intragranular diffusion of Re in bulk Ir by RPBE (remark: the same calculation in r2SCAN missed its lab check) → substitutional rhenium energy relative to the most stable rhenium state there 0.00 eV